DFT results

| Formula | Space group | Case | Theory | Remark | Result |
|---|---|---|---|---|---|
| ordered Mg0.5Cd0.5 | No. 156 | +4.5% biaxial strain in the (0001) plane | PBE | doubtful | strain energy 14.41 meV per atom |
| Co2Fe | No. 187 | -2.4% biaxial strain in the (0001) plane | PET-OMat-S (machine-learned potential) | - | strain energy 29.92 meV per atom; average in-plane normal stress (+ tensile, − compressive) -20.16 GPa |
| SnGeO2 | P4/nmm | +3% biaxial strain in the (001) plane | r²SCAN+rVV10 | - | strain energy 17.61 meV per atom; average in-plane normal stress (+ tensile, − compressive) 6.031 GPa |
| HgCdSeTe | No. 156 | -3% biaxial strain in the (0001) plane, other dimensions held | SevenNet-l3i5 (machine-learned potential) | - | strain energy 16.51 meV per atom; average in-plane normal stress (+ tensile, − compressive) -2.780 GPa |
| B20 MnSi | - | -0.8% biaxial strain in the (001) plane | MACE-MPA-0 (machine-learned potential) | - | strain energy 1.823 meV per atom; average in-plane normal stress (+ tensile, − compressive) -3.123 GPa |
| Al2GaN3 | No. 8 | -1% biaxial strain in the (001) plane | MACE-MPA-0 (machine-learned potential) | - | strain energy 2.339 meV per atom; average in-plane normal stress (+ tensile, − compressive) -3.448 GPa |
| Ni3PdCo2Fe2 | No. 25 | +3% biaxial strain in the (001) plane, other dimensions held | EAM (force field) | - | strain energy 19.68 meV per atom; average in-plane normal stress (+ tensile, − compressive) 8.317 GPa |
| NbTaK2O6 | No. 99 | +1.6% biaxial strain in the (001) plane | PET-MAD-S 1.6+D3(BJ) (machine-learned potential) | - | strain energy 7.033 meV per atom; average in-plane normal stress (+ tensile, − compressive) 5.394 GPa |
| pyrite-type MgTe2 | No. 205 | +1.5% biaxial strain in the (111) plane | PET-OMat-S+D3(BJ) (machine-learned potential) | - | strain energy 3.372 meV per atom; average in-plane normal stress (+ tensile, − compressive) 1.220 GPa |
| ZrMoN2 | R-3m | +0.75% biaxial strain in the (0001) plane | PET-MAD-S 1.6 (machine-learned potential) | - | strain energy 1.306 meV per atom; average in-plane normal stress (+ tensile, − compressive) 2.577 GPa |
| rock-salt GeC | No. 225 | +3% biaxial strain in the (001) plane, other dimensions held | PET-OMat-S (machine-learned potential) | - | strain energy 23.01 meV per atom; average in-plane normal stress (+ tensile, − compressive) 10.42 GPa |
| NbW2MoSe8 | Pmm2 | -3.6% uniaxial strain along [001], other dimensions held | PBE+D3(BJ) | - | strain energy 16.73 meV per atom; σ (uniaxial, tension positive) -7.557 GPa |
| SnZnCu2S3Se | No. 1 | +3.6% uniaxial strain along [010], other dimensions held | PBEsol | - | strain energy 7.427 meV per atom; σ (uniaxial, tension positive) 3.363 GPa |
| AlGaAsSb | No. 160 | +1% biaxial strain in the (0001) plane | PET-MAD-S 1.6+D3(BJ) (machine-learned potential) | - | strain energy 2.054 meV per atom; average in-plane normal stress (+ tensile, − compressive) 1.288 GPa |
| ordered Sn0.2Si0.8C | No. 160 | +3% uniaxial strain along [11-20], other dimensions held | PET-OMat-S (machine-learned potential) | - | strain energy 12.06 meV per atom; σ (uniaxial, tension positive) 10.76 GPa |
| Ni5Lu | No. 191 | -1.2% biaxial strain in the (11-20) plane | MACE-MPA-0 (machine-learned potential) | - | strain energy 3.593 meV per atom; average in-plane normal stress (+ tensile, − compressive) -3.665 GPa |
| ordered AlSe0.5S0.5 | No. 31 | +1.6% uniaxial strain along [100], other dimensions held | PBE | - | strain energy 1.618 meV per atom; σ (uniaxial, tension positive) 1.312 GPa |
| SnGeTi2O8 | No. 47 | +1.6% uniaxial strain along [001] | HSE06 | doubtful: it includes the strain energy of another functional's geometry | strain energy 4.912 meV per atom |
| Al2YLaO6 | No. 121 | +1.2% uniaxial strain along [110] | PBEsol | - | strain energy 1.141 meV per atom; σ (uniaxial, tension positive) 2.968 GPa |
| Ba2LaFe3O9 | P-3m1 | -2% uniaxial strain along [11-20] | PET-OMat-S (machine-learned potential) | - | strain energy 3.394 meV per atom; σ (uniaxial, tension positive) -4.362 GPa |
| ordered Hg0.5Zn0.5S | No. 156 | -3% uniaxial strain along [11-20] | PBEsol | - | strain energy 3.985 meV per atom; σ (uniaxial, tension positive) -1.829 GPa |
| Na2Ti2Sb2O | I4/mmm | -1.2% biaxial strain in the (001) plane | MACE-MPA-0 (machine-learned potential) | - | strain energy 2.978 meV per atom; average in-plane normal stress (+ tensile, − compressive) -2.000 GPa |
| CoPd | R-3m | +0.75% biaxial strain in the (10-10) plane | MACE-MPA-0 (machine-learned potential) | - | strain energy 1.467 meV per atom; average in-plane normal stress (+ tensile, − compressive) 2.293 GPa |
| BiSbSeTe2 | - | atomically thin sheet, +2% biaxial strain in its plane | PET-MAD-S 1.6 (machine-learned potential) | - | strain energy 5.275 meV per atom; mean in-plane stress (σ_xx + σ_yy)/2 (negative in compression) 1.277 N/m |
| In2Ga3AlAs6 | Cm | +0.5% biaxial strain in the (001) plane | PBEsol | - | strain energy 0.424 meV per atom; average in-plane normal stress (+ tensile, − compressive) 0.559 GPa |
| Sn5MgO6 | No. 99 | +2.4% biaxial strain in the (001) plane, other dimensions held | PBE+D3(BJ) | doubtful | strain energy 10.06 meV per atom |
| TiBr2 | - | atomically thin sheet, +1.2% uniaxial strain along a shortest lattice vector | r²SCAN | - | strain energy 0.899 meV per atom; uniaxial stress as force per unit width (positive for tension) 0.803 N/m |
| BiBaNa | No. 189 | +2.25% biaxial strain in the (0001) plane | SevenNet-0 (machine-learned potential) | - | strain energy 4.010 meV per atom; average in-plane normal stress (+ tensile, − compressive) 0.704 GPa |
| Cu3Ni | No. 47 | -1.2% biaxial strain in the (001) plane | MEAM (force field) | - | strain energy 2.943 meV per atom; average in-plane normal stress (+ tensile, − compressive) -3.424 GPa |
| Ga5InN4As2 | No. 8 | +3% uniaxial strain along [010] | PBEsol | - | strain energy 6.757 meV per atom; σ (uniaxial, tension positive) 4.854 GPa |
| Si3As4 | No. 159 | -3.6% biaxial strain in the (0001) plane | PET-MAD-S 1.6+D3(BJ) (machine-learned potential) | - | strain energy 21.86 meV per atom; average in-plane normal stress (+ tensile, − compressive) -4.342 GPa |
| Ti2GeO6 | No. 21 | +2.4% uniaxial strain along [100] | rigid-ion Morse (force field) | - | strain energy 2.225 meV per atom; σ (uniaxial, tension positive) 1.631 GPa |